| Compound | Space group | Functional | Result |
|---|---|---|---|
| Cr₂Ni | Fmmm | AM05 | density of electronic states g(E) within roughly 0.2 eV on either side of the Fermi level 0.891 states/eV per atom; mean magnitude of the group velocity on the Fermi surface 3.293 10⁵ m/s |
| Ag2CuZn | C2/m | LDA | density of electronic states g(E) within roughly 0.2 eV on either side of the Fermi level 0.250 states/eV per atom; mean magnitude of the group velocity on the Fermi surface 11.66 10⁵ m/s |
| Nb₇Mo | P4/mmm | HSE06 | density of electronic states g(E) within roughly 0.2 eV on either side of the Fermi level 1.086 states/eV per atom |
| Cu₃In₂Te₂ | R3̄m | AM05 | density of electronic states g(E) within roughly 0.2 eV on either side of the Fermi level 0.231 states/eV per atom |